First-principles data

amorphous HfO2 with 6.7 OH groups/nm², surface Hf atom (bonded to 6 O, and to O of the adsorbate; 1.5 Å below the adsorbate-free surface's top heavy atom) beside intact adsorbed HCHO, coverage = 0.84/nm2 by PBEsol ΔSCF on r2SCAN+rVV10 geometries (remark: its lab check passed, but had no case like this; one small patch, and a learned potential made the glass; at best metastable, as a reacted form is lower; a bond of the surface opens; less sure for a transition metal in a compound) -> binding energy offset of the hafnium 4f7/2 photoemission peak from the substrate's own peak 0.82 eV